Calculated properties

According to transition-state theory on rev-vdW-DF2//r2SCAN+rVV10 (no better than guessing on published processes), the initial uptake of TaCl5 after the inhibitor aniline (100 Pa; a layer with a one-molecule gap in each cell wherever it stays) on pristine Cu(111) compared to a-SiO2 with a surface OH density of 4.1 per nm² (precursor at 10 Pa) (remark: this method missed its lab check on sticking probabilities; first steps on ideal surfaces, not a film's selectivity; one patch of a glass that a learned potential made; the limits are for a further step that takes 1 s or no time; the slab has a lower form; this approach missed its lab check on selectivity) has a lower limit of log10 of the uptake-rate ratio Cu(111)/SiO2 at 250 °C of -4.6, a lower limit of log10 of the uptake-rate ratio Cu(111)/SiO2 at 400 °C of -6.9, a lower limit of log10 of the uptake-rate ratio Cu(111)/SiO2 at 550 °C of -8.2, an upper bound on log10 of the uptake-rate ratio, Cu(111) to SiO2, at 250 °C of 0.4, an upper bound on log10 of the uptake-rate ratio, Cu(111) to SiO2, at 400 °C of 0.7 and an upper bound on log10 of the uptake-rate ratio, Cu(111) to SiO2, at 550 °C of 0.7.